Computed values

non-crystalline SiO2 with 4.1 surface OH groups per square nanometer, reaction [C11H19O2]* + Mo(CO)6 → [C11H19O2]Mo(CO)5* + CO at a full inhibitor layer of 2,2,6,6-tetramethyl-3,5-heptanedione (enol) (bound by Hthd + OH* → C11H19O2* + H2O; 1.4 per nm²), less one molecule per cell,, surface cell area 1.45 nm², p = 10 Pa by transition-state theory on HSE06-D3(BJ)//r2SCAN+rVV10 (remark: not checked against measurements; from a constrained structure, not a true saddle; one patch of a glass that a learned potential made; the slab has a lower form; with estimated vibrations) -> log10 k_fwd (k_fwd in s⁻¹, adsorbed reactant) at 250 °C -15.7
amorphous Al2O3 with 7.2 OH per nm², reaction MoOF4 → MoOF3* + F* at a full inhibitor layer of acetic acid (bound by AcOH + OH* → C2H3O2* + H2O; 5.4 per nm²), less one molecule per cell,, 1.11 nm² cell, gas at 10 Pa by transition-state theory on HSE06-D3(BJ)//r2SCAN+rVV10 (remark: not checked against measurements; one patch of a glass that a learned potential made; the reference layer relaxed to a lower form; the slab has a lower form; with estimated vibrations) -> log10 k_fwd (k_fwd in s⁻¹, adsorbed reactant) at 400 °C 2.9
a-Si3N4 with 4.3 NH2/nm² and 4.3 NH/nm², reaction N-H* + Hf(NO3)4 → N-Hf(NO3)3* + HNO3 at a full inhibitor layer of acetylacetone (enol) (bound by Hacac + NH2* → C5H7O2* + NH3; 3.4 per nm²), surface cell area 1.16 nm², p = 10 Pa by transition-state theory on rev-vdW-DF2//r2SCAN+rVV10 (remark: not checked against measurements; from a constrained structure, not a true saddle; its edge-sharing tetrahedra may be unusually reactive; one patch of a glass that a learned potential made; the slab has a lower form; with estimated vibrations) -> log10 k_fwd (k_fwd in s⁻¹, adsorbed reactant) at 250 °C -38.7
bare ruthenium(0001), reaction Hf(NMe2)4 → Hf(NMe2)3* + NMe2* (Hf(NMe2)4 = tetrakis(dimethylamido)hafnium) at a full inhibitor layer of butanoic acid (bound by nPrCOOH → C4H7O2* + ½ H2; 6.3 per nm²), less one molecule per cell,, surface cell area 1.57 nm², p = 10 Pa by transition-state theory on rev-vdW-DF2//r2SCAN+rVV10 (remark: not checked against measurements; from a constrained structure, not a true saddle; with estimated vibrations) -> log10 k_fwd (k_fwd in s⁻¹, adsorbed reactant) at 250 °C -38.8